DFT results

| Compound | Space group | Functional | States at Fermi level with spin-orbit coupling [per eV per atom] |
|---|---|---|---|
| ScLa<sub>4</sub>Sb<sub>5</sub> | I4/mmm, #139 | r²SCAN+rVV10 | 0.11 |